[HSEsol] Ti3MoRuCo [P4mm], neutral Ti vacancy (next to 4 Co, 4 Ru and 6 Ti), 24-atom cell: electronic density of states near the Fermi level (within about 0.4 eV) = 0.662 states/eV per atom, spin polarization ratio near the Fermi energy = -2.45 %, total magnetic moment per cell = 1.703 μ_B, maximum local spin moment = 1.550 μ_B
[sX-LDA] SnPt₂O₆, ultrathin sheet: theoretical maximum gap around the Fermi energy = 3.414 eV, theoretical ε(lowest unoccupied) − ε(highest occupied) = 3.414 eV
[r2SCAN meta-GGA] Ba₂NF(10-10) slab [R-3m], 3.4 Å thick film: surface energy σ = 0.6 J/m²
[r2SCAN meta-GGA] LaTeSe₂O [P4/nmm]: average volume per atom = 24 Å³ per atom
[MACE-MPA-0 (machine-learned potential)] Zr4TiZn [P4/mmm] (remark: doubtful: it relaxed to a cell whose proportions differ from the given one's by over 8%): Voigt–Reuss–Hill shear modulus = 29.07 GPa, E_VRH = 79.16 GPa, C11 = 123.2 GPa, C12 = 67.03 GPa, C13 = 92.62 GPa, C33 = 113.0 GPa
[r2SCAN-L] trirutile-type NiTa₂O₆, Ca_Ta center, substituted fraction x = 1/8: total magnetic moment per cell = 5 μ_B, maximum local spin moment = 1.285 μ_B
[DFT (PBEsol)] Ag₃Cu₇(101) slab [P4/mmm], 5.6 Å thick film: surface energy σ = 1.6 J/m²
[MACE-MPA-0 (machine-learned potential)] Ta₅W₃ [P4/mmm], Zr_Ta center (site 3 of 3), substituted fraction x = 1/20: substitution energy E_sub = 0.7 eV
[r2SCAN+SOC] Y₂VIr₃ [R-3m], W_V center, substituted fraction x = 1/4: substitution energy E_sub = 0.6 eV
[r2SCAN meta-GGA] NbZn₂Ga [P4/mmm], neutral Va_Nb center, 32 atoms/cell: average displacement of first-nearest-neighbor atoms away from the defect site = -0.068 Å, maximum change in position of a host atom = 0.069 Å
[PET-OMAD-S (machine-learned potential)] BeCdSSe [P3m1]: lowest optical-branch frequency at the BZ center (negative for an imaginary mode) = 75.51 1/cm
[r2SCAN meta-GGA] CoPt₂Cu₂(11-20) slab [R3m], 5.3 Å thick film: surface energy σ = 1.9 J/m²
[DFT-LDA] YMn₂B₂ [I4/mmm]: magnetic moment per atom = 0.3 Bohr magnetons per atom
[DFT-LDA] IrCu₃ [R-3m] (remark: doubtful: it includes the strain energy of another functional's geometry): ΔEf = 0.1 eV/atom
[HSE06 hybrid DFT] Y4SiSe3 [I4/mmm], neutral Se vacancy (site 2 of 2), 32-atom cell, from the pure elements (remark: doubtful: it includes the strain energy of another functional's geometry): defect formation enthalpy ΔHf = 4.5 eV
[DFT (PBEsol)] NaBaBO₃ [C2/m]: theoretical maximum gap around the Fermi energy = 3.857 eV, theoretical ε(lowest unoccupied) − ε(highest occupied) = 3.857 eV
[DFT (PBEsol)] SnGe₅SeTe₅ [Pm], Ga_Sn center, substituted fraction x = 1/4: substitution energy E_sub = 0.2 eV
[HSE06 hybrid DFT] Zr₂Si(100) slab [I4/mmm], 3.9 Å thick film: theoretical band gap = 0.0 eV; vs lab value: bulk Zr2Si (tetragonal, I4/mcm): band gap 0 eV (metallic, no gap)
[HSE06 hybrid DFT] NbPdZn₂, (110)-oriented film, around 8 Å in thickness, indices relative to the ordered structure's axes, outermost Nb exchanged for W: electronic density of states near the Fermi level (within about 0.2 eV) = 0.364 states/eV per atom
[DFT-LDA] Sr₂MgAu(110) slab [P4/mmm], 10.8 Å thick film: work function Φ = 2.8 eV
[DFT (PBEsol)] CoAgAl₂ [Fm-3m], neutral Va_Ag center, 32-atom supercell, referenced to the pure elements: defect formation enthalpy ΔHf = -0.4 eV
[HSE06 hybrid DFT] Zr₃InC(110) slab [C2/m], 8.4 Å thick film: theoretical band gap = 0.0 eV
[HSE03] WMo [R3], neutral Oᵢ center, 32 atoms/cell: electronic density of states near the Fermi level (within about 0.4 eV) = 0.440 states/eV per atom
[HSE06 hybrid DFT] TiTaAl, (10-10)-oriented film, roughly 8 angstroms thick: theoretical band gap = 0.0 eV